Calculated properties

C₁₀H₁₄N₂O₄S [P-1] was studied in r²SCAN+rVV10, where its d_NN(H–N) equals 1.05 angstrom, its d_NN(C–H) equals 1.08 angstrom, its d_NN(C–O) equals 1.22 angstrom, its d_NN(C–N) equals 1.32 angstrom, its C–C nearest-neighbor distance equals 1.37 angstrom and its d_NN(C–S) equals 1.73 angstrom.

AcRb₃O₃ [Imma] was studied in r²SCAN+SOC, where its spin splitting ΔE_VB equals 0.00 meV, its VB spin-splitting coefficient α equals 0.00 eV Å, its conduction-band spin splitting Δ_c equals 0.00 meV and its conduction-band spin-splitting coefficient α equals 0.00 eV Å.

V₂CSe₂ [P-3m1] was studied in hybrid DFT (HSE06), where its calculated energy gap equals 0.00 eV.

YCoNiGa2 [I-4m2] was studied in DFT (r2SCAN), where its d_NN(Co–Ga) equals 2.35 angstrom, its d_NN(Ni–Ga) equals 2.35 angstrom and its d_NN(Y–Ga) equals 3.16 angstrom.

Within DFT (r2SCAN), AlAu₂Mg [P6₃/mmc] is found to have a plasma frequency of 6.50 eV, a root-mean-square Fermi velocity of 12.0 ×10⁵ m/s, a ρλ of 14.3 ×10⁻¹⁶ Ω m², a minimum unscreened plasma frequency of 5.01 eV, a highest plasma frequency ω_p in any direction of 7.14 eV and a ρλ along the most favorable axis of 12.1 ×10⁻¹⁶ Ω m².

Within hybrid DFT (HSE06), SrBF₄Br [Pmn2₁] is found to have a calculated lowest direct bandgap of 6.24 eV and a calculated SOC-corrected band gap of 6.08 eV.

NiFeY [Imma] was studied in DFT (r2SCAN), where its volume equals 16.1 Å³ per atom.

FeCO3 [C2/c] was studied in r²SCAN+U, where its calculated energy gap equals 3.08 eV.

BaPdAuSn2 [P4/nmm] was studied in DFT (r2SCAN), where its mean atoms-in-molecules (AIM) basin volume for Ba equals 26.7 Å³, its mean atoms-in-molecules (AIM) basin volume for Pd equals 23.5 Å³, its mean atoms-in-molecules (AIM) basin volume for Au equals 28.8 Å³ and its mean atoms-in-molecules (AIM) basin volume for Sn equals 24.3 Å³.

Cu₂Na₂PoO₆ [C2/m] was studied in r²SCAN+U, where its d_NN(Cu–O) equals 1.97 angstrom, its d_NN(Po–O) equals 2.03 angstrom and its d_NN(Na–O) equals 2.28 angstrom.

Within DFT (r2SCAN), RhPTe [P2₁3] is found to have a second-order elastic constant C11 of 307 GPa, a second-order elastic constant C12 of 58.4 GPa and a second-order elastic constant C44 of 78.1 GPa.

NpIn₂CsCl₆ [R3] was studied in r²SCAN+rVV10 shifted to the HSE06 gap, where its direct absorption edge (α = 1 μm⁻¹) equals 3.93 eV, its calculated absorption onset relative to the band gap equals 0.32 eV, its direct absorption edge (α = 10 μm⁻¹) equals 4.95 eV, its absorption coefficient at 589 nm from direct transitions equals 0.00 per μm and its ideal solar cell efficiency η (thickness L = 0.5 μm, direct absorption) equals 0.2 %.

KCaI3 [Cmcm] was studied in r²SCAN+rVV10, where its splitting of the top two valence bands equals 0.00 eV.

Within DFT (r2SCAN), Sc3PdGa3 [C2/m] is found to have a color coordinate L* of 76, a CIELAB a* of 0.00, a color parameter b* of 8 and a C* (CIELAB color) of 8.

BeCaSiO₄ [Cm] was studied in r²SCAN+SOC, where its electronic band gap at the r2SCAN+SOC level equals 4.98 eV.

Within r²SCAN+rVV10, LaLiRbBr₅ [C2/c] is found to have a mean atoms-in-molecules (AIM) basin volume for Rb of 30.3 Å³, a mean atoms-in-molecules (AIM) basin volume for Li of 4.0 Å³, a mean atoms-in-molecules (AIM) basin volume for La of 21.7 Å³ and a mean atoms-in-molecules (AIM) basin volume for Br of 45.2 Å³.

Within DFT (r2SCAN), K₂Se₂O₅ [P1] is found to have a splitting of the top two valence bands of 0.32 eV.

Within DFT (r2SCAN), YCu6Al6 [Immm] is found to have a hyperbolic window width of 0.00 eV and an avg. Im ε_inter for λ from 800 to 2500 nm of 33.

Within r²SCAN+rVV10 shifted to the HSE06 gap, In₂Ba₂Se₅ [Pbca] is found to have a static refractive index n(0) of 2.44, a high-frequency dielectric constant of 5.96, a 589 nm refractive index of 2.64, a Δn (long-wavelength limit) of 0.081, a birefringence Δn at 589 nm of 0.092 and a direct absorption edge (α = 1 μm⁻¹) of 2.50 eV.

SOCl₂ (thionyl chloride) [P2₁/c] was studied in r²SCAN+rVV10, where its second-order elastic constant C46 equals -1.9 GPa.

EuCuC₂O₆ [C2/c] was studied in r²SCAN+U, where its plasma frequency equals 0.55 eV, its root-mean-square Fermi velocity equals 0.43 ×10⁵ m/s, its ρλ equals 77.1 ×10⁻¹⁶ Ω m², its minimum unscreened plasma frequency equals 0.28 eV, its highest plasma frequency ω_p in any direction equals 0.81 eV and its ρλ along the most favorable axis equals 36.3 ×10⁻¹⁶ Ω m².

Within DFT (r2SCAN), Sc₂Ca₂Si₂O [I4/mmm] is found to have an electric field gradient (EFG) V_zz at calcium nuclei of 0.21 ×10²¹ V/m², a (V_xx − V_yy)/V_zz at the Ca site of 0.00, a magnitude of the Ca quadrupole coupling constant of 0.207 MHz, a max. NQR freq. (Ca) of 0.044 MHz, an electric field gradient (EFG) V_zz at scandium nuclei of -2.39 ×10²¹ V/m² and a (V_xx − V_yy)/V_zz at the Sc site of 0.56.

C14 Mn₂Ti was studied in DFT (r2SCAN), where its ρ × λ (worst axis) equals 42.3 ×10⁻¹⁶ Ω m².

Zn₁₆AgMg₂ [R3m] was studied in DFT (r2SCAN), where its volume equals 15.4 Å³ per atom.